First-principles data

1. F₂NbO₈VZr₂ (space group Cm): HSE06 mean distance from V to its 4 nearest neighbours 1.704 Å, mean distance from Nb to its 4 nearest neighbours 1.821 Å